According to r²SCAN, ordered In0.5Ga0.5P0.5As0.5 [P2221] has a θ_D from elastic constants of 323.8 K.
At the GGA-PBEsol level, HfCs2Cl5I [I4mm] shows a θ_D from elastic constants of 122.9 K.
At the GGA-PBEsol level, RuTaTi4 [C2/m] shows a θ_D from elastic constants of 368.1 K.
According to r²SCAN, MgTe [Cmc21] has a θ_D from elastic constants of 196.0 K.
At the HSE level, W3V5 [Cmmm] shows a θ_D from elastic constants of 329.0 K.
At the PET-OMat-S (machine-learned potential) level, AgAuSb2Te2 [Cm] shows a θ_D from elastic constants of 146.8 K.
According to GGA-PBEsol, Ti6CO2 [Pnnm] has a θ_D from elastic constants of 636.9 K.
At the GGA-PBEsol level, Cu6Au5Ni [Cmmm] shows a θ_D from elastic constants of 265.4 K.
According to PET-OMat-S (machine-learned potential), Al3Cu7Pd2 [Imm2] has a θ_D from elastic constants of 339.5 K.
According to HISS, α-PbO2-type GeO2 [Pbcn] has a θ_D from elastic constants of 799.1 K. Measurements on GeO2 (rutile, P42/mnm) find a Debye temperature of 773.3 K (293 K, from elastic constants, Hill average of single-crystal elastic constants, ultrasonic pulse).
At the PET-OMAD-S+D3(BJ) (machine-learned potential) level, Al4AuAg3S2Te6 [P1] shows a θ_D from elastic constants of 196.8 K.
According to r²SCAN, Al5Cu2Ni2Ru [Amm2] has a θ_D from elastic constants of 507.7 K.